Compound	Symmetry	Case	Functional	Remark	Result
MoRu2Ni	P4/mmm	-	PBEsol+DMFT	-	largest long-lived d-shell local moment in the paramagnetic state 0.102 Bohr magnetons; instantaneous d-shell moment (maximum over sites) 1.762 Bohr magnetons; quasiparticle mass enhancement 1.232
MgHg3ZnS5	R3m	-	r²SCAN	-	mean atomic volume 24 Å³/atom
MgIn2	Cmmm	-	r²SCAN	-	mean atomic volume 24 Å³/atom
LuCo2Ge2	I4/mmm	-	PBEsol	without LO-TO splitting	highest-frequency Γ mode without LO–TO splitting 320 cm-1
BaSiN2	I-42d	+2.4% biaxial strain in the (110) plane, other dimensions held	G0W0+BSE	-	n at 589 nm including e–h interaction 2.553
AlGa2B2P5	Imm2	-	PBEsol	-	longitudinal wave velocity of the polycrystalline aggregate 7.635 km/s; S-wave velocity of the polycrystalline material 4.564 km/s; Debye temperature from elastic constants 592.8 K
ZnCN2	I-4m2	-	LDA	-	Debye temperature from elastic constants 338.0 K
NaPbH	P2_1/m	-	PBEsol	-	formation enthalpy -0.1 eV atom⁻¹
KGaGeSe3S	P1	-	PBEsol	-	B0 19 GPa
CdZnSi2SbP3	P1	-	r2SCAN+SOC	-	mean atomic volume 22 Å³/atom
Sr2InO4	I4/mmm	-	HSE06	-	B0 108 GPa
stannite Cu2MnSnS4	-	+0.5% biaxial strain in the (110) plane	PET-OMat-S (machine-learned potential)	-	mean atomic volume 21 Å³/atom
SbGa3N2As2	P3m1	-	PET-MAD-S 1.6 (machine-learned potential)	doubtful: this method may have relaxed the cell to another structure than the given one	B0 53 GPa
Ca2Rh3Pd	R-3m	-	r2SCAN+rVV10	-	calculated energy band gap 0.0 eV
Li2BeSnTe4	I-4	-	PBEsol	-	static dielectric constant ε0 10
ZrRuCu2	P4/mmm	-	r²SCAN	-	mean atomic volume 14 Å³/atom